First-principles data

crystal	symmetry	system	functional	remark	surface energy σ [J/m²]	measured
RbGeF2Cl(010) surface	P21/m, no. 11	15.0 Å thick film	HISS	doubtful: it includes the strain energy of another functional's geometry	0.12	-
AgF2	Pbcn	(010) surface, 5.3 Å film	DFT (r2SCAN)	-	0.73	-
TaSn2(101) surface	I4/mcm, no. 140	4.3 Å thick film	r²SCAN+SOC	doubtful: the cells may differ in a second way, such as a distortion that only some of them made, so their differences needn't come from the stated change	0.96	-
CoPdNi3(11-20) surface	R3m, no. 160	6.3 Å thick film	MACE-MPA-0 (machine-learned potential)	-	2.08	-
Ag7Cu3(110) surface	P4/mmm, no. 123	6.0 Å thick film	MACE-MPA-0 (machine-learned potential)	-	0.90	-
Au4Cu(101) surface	I4/mmm, no. 139	5.7 Å thick film	EAM (force field)	-	1.27	Cu0.2Au0.8 (alloy): mean surface energy 1.14 J/m² (1123 K)
YSc2Cu(110) surface	Cmcm, no. 63	12.7 Å thick film	vdW-DF2	doubtful: it includes the strain energy of another functional's geometry	1.31	-
YCuSTe(010) surface	P21/c, no. 14	11.0 Å thick film	r²SCAN+SOC	doubtful: it includes the strain energy of another functional's geometry	0.82	-
LuZnSn2(100) surface	P4/nmm, no. 129	8.5 Å thick film	DFT (LDA)	doubtful: it includes the strain energy of another functional's geometry	1.08	-
ordered In0.8Ga0.2As(100) surface	I-4, no. 82	9.5 Å thick film	hybrid DFT (HSE06)	doubtful: it includes the strain energy of another functional's geometry	0.82	-
Ba6PN2(010) surface	C2/m, no. 12	8.2 Å thick film	SevenNet-l3i5 (machine-learned potential)	-	0.14	-
AgCuNiSn(100) surface	Ama2, no. 40	8.7 Å thick film	DFT (r2SCAN)	-	0.98	-